We ran r2SCAN+rVV10 on mercury dichloride (HgCl₂) (R3̄m) and found that its electron DOS mass is 0.365 m0, its effective electron mass mn* in the direction of lowest mass is 0.374 m0, its largest principal value of the conduction-band effective mass tensor is 0.376 m0, its energy separation to the next conduction band at the CBM is 3.80 eV, its hole density-of-states effective mass is 10.86 m0 and its lowest hole effective mass in any crystal direction is 1.27 m0.
We ran r2SCAN+U on chromium antimonate (CrSbO₄) (Cmmm) and found that its electron DOS mass is 0.58 m0, its minimum CB to CB+1 separation ΔE_min around the CBM is 1.54 eV, its effective electron mass mn* in the direction of lowest mass is 0.56 m0, its largest principal value of the conduction-band effective mass tensor is 0.63 m0, its energy separation to the next conduction band at the CBM is 1.93 eV and its hole density-of-states effective mass is 4.83 m0.
When Li₃AuS₂ (P4₂/mcm) is calculated with r2SCAN+rVV10, the electron DOS mass is 0.75 m0, the effective electron mass mn* in the direction of lowest mass is 0.45 m0, the largest principal value of the conduction-band effective mass tensor is 0.46 m0, the energy separation to the next conduction band at the CBM is 0.00 eV, the hole density-of-states effective mass is 1.13 m0 and the lowest hole effective mass in any crystal direction is 0.23 m0.
We ran r2SCAN+rVV10 on CsCd₂AsI₂ (P4̄m2) and found that its electron DOS mass is 0.19 m0, its effective electron mass mn* in the direction of lowest mass is 0.18 m0, its largest principal value of the conduction-band effective mass tensor is 0.26 m0, its energy separation to the next conduction band at the CBM is 1.51 eV, its hole density-of-states effective mass is 3.87 m0 and its lowest hole effective mass in any crystal direction is 0.41 m0.
We ran r2SCAN+rVV10 on vanadia (V₂O₅) (P4/nmm) and found that its electron DOS mass is 4.67 m0, its effective electron mass mn* in the direction of lowest mass is 1.04 m0, its energy separation to the next conduction band at the CBM is 1.11 eV, its hole density-of-states effective mass is 2.21 m0, its lowest hole effective mass in any crystal direction is 1.83 m0 and its largest principal effective mass of holes is 3.46 m0.
When CrTeCl (P3m1) is calculated with r2SCAN+rVV10, the electron DOS mass is 1.30 m0, the effective electron mass mn* in the direction of lowest mass is 1.13 m0, the largest principal value of the conduction-band effective mass tensor is 1.53 m0, the energy separation to the next conduction band at the CBM is 0.71 eV, the hole density-of-states effective mass is 1.34 m0 and the lowest hole effective mass in any crystal direction is 0.51 m0.
We ran r2SCAN+rVV10 on Tl₄SnS₃ (I4cm) and found that its electron DOS mass is 0.72 m0, its effective electron mass mn* in the direction of lowest mass is 0.22 m0, its largest principal value of the conduction-band effective mass tensor is 0.47 m0, its energy separation to the next conduction band at the CBM is 0.37 eV, its hole density-of-states effective mass is 0.46 m0 and its lowest hole effective mass in any crystal direction is 0.20 m0.
We ran DFT-r2SCAN on cadmium tetraphosphide (CdP₄) (P2₁/c) and found that its electron DOS mass is 0.89 m0, its effective electron mass mn* in the direction of lowest mass is 0.35 m0, its largest principal value of the conduction-band effective mass tensor is 0.77 m0, its energy separation to the next conduction band at the CBM is 0.72 eV, its hole density-of-states effective mass is 0.30 m0 and its lowest hole effective mass in any crystal direction is 0.15 m0.
When Pb₂GaNbO₆ (Cm) is calculated with DFT-r2SCAN, the electron DOS mass is 4.53 m0, the effective electron mass mn* in the direction of lowest mass is 0.86 m0, the largest principal value of the conduction-band effective mass tensor is 21.19 m0, the energy separation to the next conduction band at the CBM is 0.41 eV, the hole density-of-states effective mass is 1.16 m0 and the lowest hole effective mass in any crystal direction is 0.49 m0.
We ran DFT-r2SCAN on sulvanite-type copper tantalum selenide (P4̄3m) and found that its electron DOS mass is 2.657 m0, its effective electron mass mn* in the direction of lowest mass is 1.096 m0, its largest principal value of the conduction-band effective mass tensor is 1.096 m0, its energy separation to the next conduction band at the CBM is 0.67 eV, its hole density-of-states effective mass is 1.872 m0 and its lowest hole effective mass in any crystal direction is 0.826 m0.
When RbAuBr₃ (C2/m) is calculated with r2SCAN+rVV10, the electron DOS mass is 1.05 m0, the effective electron mass mn* in the direction of lowest mass is 0.09 m0, the energy separation to the next conduction band at the CBM is 3.35 eV, the hole density-of-states effective mass is 0.83 m0, the lowest hole effective mass in any crystal direction is 0.20 m0 and the largest principal effective mass of holes is 1.56 m0.
We ran DFT-r2SCAN on LiCrSe₂ (R3̄m) and found that its electron DOS mass is 5.29 m0, its effective electron mass mn* in the direction of lowest mass is 0.71 m0, its energy separation to the next conduction band at the CBM is 0.72 eV, its hole density-of-states effective mass is 3.81 m0, its lowest hole effective mass in any crystal direction is 1.47 m0 and its largest principal effective mass of holes is 19.03 m0.